Computed values

Q: What does HSE06 on r2SCAN geometries give for SiGe (F-43m) with Al replacing 3.12% of the Ge atoms (7.3×10²⁰ cm⁻³) (atomically ordered alloy, neutral dopants on a regular lattice, r2SCAN cell of the dopant-free crystal, SOC off) (remark: not checked against measurements)?
A: The VBM position above EF in the charged, jellium-compensated undoped cell with the same hole count is 0.295 eV.

Task: estimate the LAK ΔSCF on r2SCAN geometries result for an O atom (bonded to 1 Ti at 1.96 Å and 2 Hf at 2.00 to 2.13 Å; 2.7 Å from the defect's centre; 1.9 Å into the amorphous HfO2 from the electrode's outer plane) at interstitial F (1.8 Å into the amorphous HfO2 from the electrode's outer plane) in a stack of a-HfO2 and a-SiO2 between two TiN(001) electrodes (+1.7 O/nm²) (remark: atoms' shifts narrowly missed their lab check; one small model of the interface; includes a wider rearrangement of the stack).
Answer: O 1s BE shift vs. the same atom without the defect -0.38 eV

Task: estimate the harmonic transition-state theory on optB88-vdW//rev-vdW-DF2 result for the surface reaction RhCl(CO)2_ads → Rh(CO)2_ads + Cl_ads on Rh(111) with 7.9 × 10¹⁴ cm⁻² of preadsorbed CO (slab area 1.01 × 10⁻¹⁴ cm² per cell) (remark: the same calculation in rev-vdW-DF2 missed its lab check on clean surfaces' barriers; an adsorbed state may be short-lived; the barrier may be too high, as the path starts above the reactants' lowest state; the layer rearranges into a higher form than its reference, and a lower one may exist; may be too fast, as any rise to the separated fragments isn't counted).
Answer: log10 of the forward rate constant in s⁻¹ at 200 °C 9.5, log10 of the forward rate constant in s⁻¹ at 300 °C 10.2 and log10 of the forward rate constant in s⁻¹ at 400 °C 10.7

Q: What does r2SCAN+rVV10 give for a freestanding Hf0.5Zr0.5O2 membrane with (101) faces and 6 cation layers, derived from the tetragonal P42/nmc polymorph (indexed on a 3.6 × 3.6 × 5.2 Å cell, Hf and Zr in alternate planes, bare, doped with 1 Sr for Hf and 1 O vacancy per 45 Å² cell, dopants in the second cation layer) (remark: this method missed its lab check; the doped film is only metastable; the doped film is only metastable with the dopants in the middle)?
A: The segregation energy from the film's middle (negative if favorable) is -2.199 eV per Sr.

Task: estimate the rev-vdW-DF2 result for the reaction CH3OH* → CH2OH* + H* on Si-terminated IrSi(011) (axes b < a < c) (remark: not checked against measurements).
Answer: reaction energy at infinite separation of the adsorbed species 0.24 eV

Q: What does r2SCAN+rVV10 give for Ti-substituted ZrO2 (monoclinic, P21/c) with a Ti cation fraction of 12.5% (in-plane lattice fixed to the polar phase's (111) plane at 0% biaxial strain, most stable orientation of this phase, one Zr28Ti4O64 special quasirandom structure) (remark: the monoclinic phase is strongly distorted)?
A: The effective coordination number of Ti is 5.3, the mean bond length at Ti sites is 1.965 Å, the effective coordination number of Zr is 6.2, the mean bond length at Zr sites is 2.123 Å, the effective coordination number of O is 3.1 and the mean bond length at O sites is 2.101 Å.

Task: estimate the r²SCAN result for the (42-61) twin in WC-type MoP (remark: not checked against measurements).
Answer: work of separation from the relaxed surface energies of the pristine crystal 3.22 J m-2 and ideal work of cleavage of the bulk crystal on the GB planes 5.04 J m-2

Task: estimate the r2SCAN+rVV10//rev-vdW-DF2 result for the surface reaction TaBr* + H* → Ta* + HBr* on the Si-terminated TaSi2(10-12) surface (remark: this method puts whole depositions too far uphill).
Answer: reaction energy at infinite separation of the adsorbed species 3.02 eV

Q: What does ωB97M-V/C-PCM//B3LYP-D4 give for the aqueous cleavage of the Si-C bond of SiF-CH2 at a corner of the cage Si4(CH2)6, whose other corners bear H (a cluster model of SiC) by acid hydrolysis with H3O⁺ (3 further explicit waters, etchant at 1 mol/L, direct path with no adduct) (remark: this method missed its lab check; probably too high, as the hydronium must stay beside the bond)?
A: The free energy of the pre-reaction complex with respect to the isolated reactants at 25 °C is 47.3 kJ/mol, the Gibbs energy of the transition state relative to the separated reactants (Si-O forms, Si-C breaks and 4 H transfers, 25 °C) is 177.3 kJ/mol and the Gibbs free energy of the product complex relative to the separated reactants at 25 °C is -22.5 kJ/mol.

Q: What does HSE06 on r2SCAN geometries give for a Zn atom (bonded to 4 O; 3.71 Å from the defect) at an O vacancy (charge 0; the missing O was bonded to 4 Zn; nearest metals Zn at 1.6 Å, Zn at 1.7 Å, Zn at 1.8 Å, Zn at 1.9 Å and Zn at 2.7 Å) in amorphous InGaZnO_x (In/Ga/Zn molar ratio 1/3/6) (remark: such values missed their lab check; a learned potential made the glass)?
A: The C_Q(⁶⁷Zn) is 26.4 MHz.

Q: What does LAK on r2SCAN geometries give for an O atom (bonded to 4 In; 3.46 Å from the defect) at interstitial H (charge -1; as a hydroxyl; nearest metals Ga at 2.5 Å, Ga at 2.5 Å, In at 2.5 Å, In at 2.6 Å and In at 2.7 Å) in a-InGaO (In:Ga = 3:1) (remark: such values missed their lab check; a learned potential made the glass; metals trap two of the electrons, and in HSE06 such forms are almost never as stable as charge +1)?
A: The ¹⁷O NMR quadrupolar coupling parameter C_Q is 4.58 MHz.

Q: What does r2SCAN+rVV10 on rescaled rev-vdW-DF2 geometries give for In_Ru in RuAl(100) (Al-terminated, site depth 4.3 Å) (remark: the same calculation in rev-vdW-DF2 missed its lab check on pure metals)?
A: The substitution energy of In for Ru (In referenced to gas-phase InH3 minus 3/2 H2, Ru to solid Ru) is -1.13 eV.

Task: estimate the HSE06 on r2SCAN geometries result for an H atom (neighbours Zn at 1.58 Å (which has 4 O); nearest O at 2.56 and 2.56 Å) at interstitial H (charge -1; as H on metal; nearest metals Zn at 1.6 Å, Ga at 2.2 Å, Zn at 2.7 Å, Ga at 2.9 Å and In at 3.0 Å) in amorphous InGaZnO_x (In/Ga/Zn molar ratio 1/3/2) (remark: such values missed their lab check, which had only other elements; a learned potential made the glass; usually not the lowest form at this charge).
Answer: ²H quadrupole coupling constant C_Q 0.071 MHz and electric field gradient asymmetry parameter 0.07

Q: What does rev-vdW-DF2 give for cyclo[C(CH2CH3)(SiH3)CHCHCHCH]* on Co/Si-terminated CoSi2(110)?
A: The internal C-Si bond length of the adsorbate is 1.93 Å and the longest intra-adsorbate Si-H bond length is 1.83 Å.

Task: estimate the HSE06 result for interstitial Pt in anatase titanium(IV) oxide (I4_1/amd, tetragonal) (remark: a lower state may be missing; an unsure finite-size correction; the carriers may be the host's own; a charge may not be stable; this method missed its lab check on levels).
Answer: ZPL position for electron capture by a center of charge +5 3.36 eV, dFC (electron capture, initial charge state +5) 0.83 eV, average phonon energy for electron capture in charge state +5 80 meV, lower bound on the Huang–Rhys factor S for electron capture in charge state +5 10.4, classical barrier for nonradiative electron capture in the +5 charge state 1.92 eV and luminescence band maximum for radiative capture of an electron by the defect with charge +5 2.53 eV

Q: What does transition-state theory on r2SCAN+rVV10 give for the reaction SiH2Cl2(g) → SiHCl2* + H* (dissociative adsorption) at the two atoms of one dimer (bare Si and bare Si) on clean Si(001)-2×1, with one Ga atom just under the site (2.36 nm² cell) (remark: this method missed its lab check on barriers)?
A: The log10 k (s⁻¹) for barrier crossing from the adsorbed state, 800 °C is 11.4 and the log10 k (s⁻¹) for barrier crossing from the adsorbed state, 1000 °C is 11.5.

Q: What does r2SCAN+rVV10 give for the reaction Hf(NEtMe)4 → C12H31HfN4* + H* (by C-H scission; Hf(NEtMe)4 = tetrakis(ethylmethylamido)hafnium) at a full inhibitor layer of ethanol (bound by EtOH → C2H5O* + ½ H2; 4.7 per nm²) on bare Cu(111) slab (1.48 nm² of surface per supercell) (remark: not checked against measurements; the inhibitors move aside, over an unknown barrier)?
A: The adsorbed-product state energy with respect to the isolated reactants is 0.23 eV.

Task: estimate the LAK on r2SCAN geometries result for an O atom (bonded to 1 Ga and 2 Zn; 3.37 Å from the defect) at an O vacancy (charge 0; the missing O was bonded to 2 Ga and 1 Zn; nearest metals Ga at 1.5 Å, Ga at 1.8 Å, Ga at 3.2 Å, Zn at 3.3 Å and Zn at 3.4 Å) in amorphous InGaZnO_x (In/Ga/Zn molar ratio 1/1/2) (remark: such values missed their lab check; a learned potential made the glass; includes a lasting rearrangement of the glass).
Answer: ¹⁷O NMR quadrupolar coupling parameter C_Q 3.59 MHz

Task: estimate the r²SCAN result for a Ga atom (with a share of the trapped electrons; neighbours O at 1.86, 1.93 and 1.97 Å; nearest metal In at 2.76 Å; 3.13 Å from the defect) at interstitial H (charge -1; as a hydroxyl; nearest metals Zn at 2.5 Å, Ga at 2.8 Å, In at 2.8 Å, In at 3.0 Å and In at 3.0 Å) in amorphous In-Ga-Zn oxide (In:Ga:Zn = 2:1:1) (remark: a learned potential made the glass; it may ionize in a larger cell; metals trap two of the electrons, and in HSE06 such forms are almost never as stable as charge +1).
Answer: additional s electron count in the atom's sphere compared with its defect-free value 0.10

Q: What does HSE06-D3(BJ)//r2SCAN+rVV10 give for the etch step H(g) → H (on its neighbour Si), with none of the surface's bonds parted (the first reaction of H• near the Si-Si back bond of (*Si)3SiH) on Si(111) with a full layer of H, one on each top Si atom (periodic surface cell, 1.15 nm² in area) (remark: not checked against measurements)?
A: The ΔE_rxn (separated reactants → product) is -0.33 eV.

Task: estimate the r2SCAN with HSE06 band edges result for a Sb substitutional on Be in wurtzite beryllium monoxide (P6_3mc, hexagonal) (growth conditions chosen to minimise the dopant's formation energy, chemical potentials of 0 eV (Sb) and -3.61 eV (Be) referenced to the elements) (remark: not converged with the cell's size; not checked against measurements).
Answer: formation energy at the VBM for charge state +1 2.80 eV, formation energy at the VBM for charge state 0 8.88 eV, formation energy at the VBM for charge state -1 15.60 eV, formation energy at the VBM for charge state -2 23.22 eV and defect formation energy E^f for a mid-gap Fermi level 7.58 eV

Q: What does RPBE give for Al replacing Co at the commensurate interface of B20 CoSi(001) with O-terminated α-quartz SiO2(0001) (one solute atom per 1.54 nm², with SiO2 strained 2.9% and 1.8% to fit a 8:7 surface-cell match at 0° rotation) (remark: not checked against measurements; an idealized interface, with no sites tried inside the SiO2; the partner has distorted; the host has moments that may be an artifact; the interface was relaxed in a higher electronic state)?
A: The impurity segregation energy at the most favourable site with respect to a substitutional lattice site in bulk CoSi (negative = exothermic) is -2.47 eV.

Task: estimate the r2SCAN+rVV10 result for one Pt atom on free-standing monolayer 1H-MoSe2 with one Se vacancy in the upper face (at the transition state for passing through).
Answer: energy cost of deforming the sheet 4.79 eV

Q: What does r2SCAN+rVV10 give for AlN(10-10), with one OH on each top Al and one H on each top N, after replacing 1.1 OH per nm² by Cl (periodic surface cell, 0.93 nm² in area) (remark: from a provisional projection; the starting surface has a lower form)?
A: The mean Cl-Al ICOHP for added Cl bonded to 1 Al is -6.95 eV and the ICOBI-derived mean bond order of Cl–Al bonds formed by added Cl having 1 Al in the first coordination shell is 0.79.

Task: estimate the r2SCAN-D4/SMD//B3LYP-D4 result for the aqueous cleavage of the Si-N bond of Si(OH)3-N(SiH3)2 (a cluster model of silicon nitride) by two HF (3 further explicit waters, etchant at 1 mol/L, its parts already together, associative path) (remark: this method missed its lab check; ωB97M-V's Si-N barriers are far below those from measured etch rates).
Answer: overall free-energy barrier ΔG‡ (25 °C, largest climb from the reactants or any earlier minimum) 61.3 kJ/mol and log10(k_Eyring/s⁻¹) per bond at 25 °C with 1 mol/L pre-associated etchant 2.1

Q: What does PBEsol give for interstitial Pd in β-carborundum (at the global minimum of its migration energy profile) (remark: a rival form or path lies close; not checked against measurements)?
A: The relaxation volume ΔV_rel of the 0 charge state is 17.4 Å³.

Q: What does r²SCAN give for the 28 In atoms in amorphous InGaZnO_x (In/Ga/Zn molar ratio 2/1/2) (quenched sample no. 1, free of defects) (remark: such values missed their lab check, which had only other elements; a learned potential made the glass)?
A: The average magnitude of the ¹¹⁵In quadrupole coupling constant C_Q over all In atoms is 208 MHz, the site-averaged magnitude of the ¹¹⁵In NMR quadrupolar coupling C_Q (16 sites with 5 O in the first coordination shell) is 211 MHz and the site-averaged magnitude of the ¹¹⁵In NMR quadrupolar coupling C_Q (9 sites with 6 O in the first coordination shell) is 202 MHz.

Q: What does ωB97X-D3(BJ) give for gaseous SnEtCl2⁺ (singlet, cation of: dichloro(ethyl)tin)?
A: The central atom–ligand distance d(Sn–C) is 2.126 Å, the central atom–ligand distance d(Sn–Cl) is 2.237 Å, the min ∠C-Sn-Cl is 122 deg, the largest ∠C–Sn–Cl is 127 deg and the angle between two Sn–Cl bonds is 111 deg.

Task: estimate the ωB97M(2)//PBE0-D3(BJ) result for the gas-phase reaction TeHEt → TeH2 + C2H4 (remark: not checked against measurements).
Answer: ΔrH(298 K) 96.3 kJ/mol

Q: What does HSE06 ΔSCF give for an O atom (bonded to 3 Si at 1.77 to 1.81 Å; 1.8 Å from the defect's centre; 3.7 Å into the amorphous SiO2 from the interface) at a Si dangling bond (backed by three O) (charge +1; 4.0 Å into the amorphous SiO2 from the interface) in a stack of SiO2 on (110) silicon (remark: atoms' shifts narrowly missed their lab check; one small model of the interface; atoms move off their sites)?
A: The O 1s BE shift vs. the same atom without the defect is 2.84 eV.

Task: estimate the RPBE on r2SCAN geometries result for Ru on N's site in Nb2N (P-31m) (the lowest of the inequivalent sites) (remark: not checked against measurements).
Answer: dissolution energy of Ru with bulk Ru and N2 as reference states 6.15 eV

Task: estimate the DD-PBE0 on HSE06 geometries result for a Fe substitutional on Si in alpha-quartz silicon(IV) oxide (charge -2, spin 2, about C2 symmetry, nucleus: Si with 4 O at 1.56 to 1.65 Å, 3.11 Å from the atom with the most spin, mean of 2 alike).
Answer: N↑ − N↓ in the atom's Voronoi cell 0.006 electrons